First-principles data

- glaserite-type Cs1.5Na0.5MoO4: r²SCAN calculated maximum gap around the Fermi energy 4.949 eV, calculated E_gap (HOMO-LUMO) 4.949 eV
- TaZr3Se8 (C2/m), freestanding sheet, 2L: rVV10 density of states within about 0.2 eV of the Fermi energy 0.333 states/eV per atom
- AlGa2 (001) surface (P4/mmm), 12.2 Å thick layer: GAM (remark: doubtful) density of states within about 0.2 eV of the Fermi energy 0.332 states/eV per atom
- RhMoZrHf (F-43m), point defect Ag_Rh, site fraction 1/8: HSE density of states within about 0.4 eV of the Fermi energy 0.493 states/eV per atom
- MoTa3Si2C6 (P3m1), point defect V_Ta (q = 0) (site 1 of 3), cell size N_atoms = 48: r²SCAN mean outward relaxation of the nearest neighbours around the defect 0.036 Å, maximum host-atom displacement 0.075 Å
- Y2GeMoO8 (I-4): MACE-MPA-0 (machine-learned potential) (remark: doubtful: the cell is unstable against strain in DFT) C11 241.7 GPa, C12 137.6 GPa, C13 91.00 GPa, C33 214.4 GPa, C44 37.70 GPa
- Al2Ag6La (P4/mmm), point defect Sn_Al, site fraction 1/8: r²SCAN substitution energy E_sub -0.22 eV
- NaBa3SbO6 (R-3c), neutral Na vacancy, 44-atom cell: AM05 calculated maximum gap around the Fermi energy 3.147 eV, calculated E_gap (HOMO-LUMO) 0.000 eV
- Ta2Nb3Ti2C7 (Cm), point defect V_C (q = 0) (site 3 of 7), 42-atom supercell, elemental reference states: r²SCAN+SOC (remark: doubtful: it includes the strain energy of another functional's geometry) E_f 0.55 eV
- Ca4LiB3N6 (Im-3m), point defect V_B (q = 0), cell size N_atoms = 28: WC total spin moment per cell 1 Bohr magnetons, highest spin moment of any atom 0.395 Bohr magnetons
- TaSiC2 (Cm), (010) surface, 4.9 Å film: SOGGA density of states within about 0.2 eV of the Fermi energy 0.216 states/eV per atom
- ZnTaTiC (11-20) surface (R3m), 6.1 Å thick layer: GAM calculated band gap 0.00 eV
- CuAgIn4As2Te4 (C222): HSE (remark: doubtful: it includes the strain energy of another functional's geometry) mixing energy relative to CuIn2AsTe2 and AgIn2AsTe2 in the I-4m2 structure 1.750 meV/atom
- NiMnS4 (C2/m), freestanding sheet, 1L: HSE magnetic moment per atom 0.50 μB/atom
- AuK5Cl4 (010) surface (C2/m), 6.7 Å thick layer: r²SCAN IP 4.85 eV
- SnGe5Se3Te3 (Cm), As substituting for Se (next to 6 Ge), 1 in 9: HSE calculated maximum gap around the Fermi energy 0.487 eV, calculated E_gap (HOMO-LUMO) 0.000 eV